Computed values

formula & space group & system & theory & remark & result \\
\hline
ScNbNi$_2$Sn$_2$ & R3m & - & HSE06 + spin-orbit coupling & - & S$_{undoped}$(300 K) with DOS scattering -480 μV K⁻¹; S$_{undoped}$(600 K) with DOS scattering -313 μV K⁻¹; S$_{undoped}$(900 K) with DOS scattering -234 μV K⁻¹ \\
MgNiGe & Pnma & - & r²SCAN & - & rms displacement of Mg along the a axis at 298 K 0.101 angstrom; rms displacement of Mg along the b axis at 298 K 0.100 angstrom; square root of the c-axis mean-square displacement (MSD) of Mg at 298 K 0.099 angstrom; rms displacement of Ni along the a axis at 298 K 0.096 angstrom; rms displacement of Ni along the b axis at 298 K 0.089 angstrom; square root of the c-axis mean-square displacement (MSD) of Ni at 298 K 0.083 angstrom \\
Cs2KYF6 & Fm-3m & electrons & HSE06 + spin-orbit coupling & - & thermopower S with 1e+18 carriers/cm³ at 300 K -398 μV K⁻¹; thermopower S with 1e+19 carriers/cm³ at 300 K -208 μV K⁻¹; thermopower S with 1e+20 carriers/cm³ at 300 K -66 μV K⁻¹ \\
CuPt-ordered GaAlAs$_2$ & - & T = 600 K & r²SCAN & - & κ$_{lat}$ (a axis) 20 W/m-K; phonon thermal conductivity along b 20 W/m-K; κ$_L$ along c 17 W/m-K \\
Dy$_2$O$_2$(SO$_4$) & C2/c & - & r²SCAN & - & rms displacement of O along the a axis at 298 K 0.093 angstrom; rms displacement of O along the b axis at 298 K 0.086 angstrom; square root of the c-axis mean-square displacement (MSD) of O at 298 K 0.085 angstrom \\
AuGaS$_2$ & R$\bar{3}$m & T = 300 K & r²SCAN & - & median group velocity of heat-carrying phonons along the direction of highest thermal conductivity 3.2 km/s; median lifetime of phonons carrying heat along the best-conducting direction 24 ps \\
Y2Si(PO4)2(P2O7) & P21212 & holes & r2SCAN + spin-orbit coupling & - & thermopower S with 1e+18 carriers/cm³ at 900 K 792 μV K⁻¹; thermopower S with 1e+19 carriers/cm³ at 900 K 594 μV K⁻¹; thermopower S with 1e+20 carriers/cm³ at 900 K 396 μV K⁻¹; thermopower S with 1e+21 carriers/cm³ at 900 K 201 μV K⁻¹ \\
RbVF$_4$·2H$_2$O & C2/c & T = 300 K & r2SCAN+U & - & a-axis κ$_{ph}$ within one 100 nm crystallite 1.2 W/m-K; phonon thermal conductivity in the b direction inside one 100 nm grain 0.68 W/m-K; phonon thermal conductivity in the c direction inside one 100 nm grain 0.91 W/m-K \\
Ba$_2$CuWO$_6$ & I4/mmm & T = 600 K & r²SCAN & - & phonon frequency below which 50% of the heat is carried 71 1/cm; phonon frequency below which 90% of the heat is carried 336 1/cm \\
YBi(BO$_3$)$_2$ & R$\bar{3}$ & CB electrons & HSE06 + spin-orbit coupling & - & highest power factor normalised by the relaxation time at 300 K 13 ×10¹⁰ W/(m K² s); highest power factor normalised by the relaxation time at 600 K 20 ×10¹⁰ W/(m K² s); highest power factor normalised by the relaxation time at 900 K 19 ×10¹⁰ W/(m K² s) \\
SrCaZnSb$_2$ & Cmc2$_1$ & CB electrons & r2SCAN + spin-orbit coupling & The undoped crystal's own electrons and holes change the coefficient by 10 μV/K or more up to 10¹⁹ per cm³ at 600 K and up to 10¹⁹ at 900 K, and the second set's often at heavier doping and lower temperature too. Those values hang on the gap, and on giving electrons and holes the same relaxation time. r2SCAN usually makes a gap too narrow. HSE06 gives these bands a gap of 0.42 eV & thermopower S with 1e+18 carriers/cm³ at 300 K -382 μV K⁻¹; thermopower S with 1e+19 carriers/cm³ at 300 K -194 μV K⁻¹; thermopower S with 1e+20 carriers/cm³ at 300 K -59 μV K⁻¹ \\
HgIr$_2$S$_4$ & Fd$\bar{3}$m & - & r²SCAN & - & lattice vibrational free energy at 50 K 44 meV per atom; lattice vibrational free energy at 100 K 41 meV per atom; lattice vibrational free energy at 200 K 26 meV per atom; lattice vibrational free energy at 298 K 2 meV per atom; lattice vibrational free energy at 600 K -113 meV per atom; lattice vibrational free energy at 1000 K -323 meV per atom \\